Computed values

C54-type TiSi2(001), clean and reconstructed, after N adsorption at 3.8 nm⁻², 1.57 nm² supercell; r2SCAN+rVV10 (remark: a rebuilt layer, which a real surface needn't reach; from a provisional projection); mean ICOHP of the intact back bonds to Si, Ti before the modification (surface Si bonded to 1 N of the added atoms): -2.76 eV; mean ICOHP of the intact back bonds to Si, Ti after the modification (surface Si bonded to 1 N of the added atoms): -2.46 eV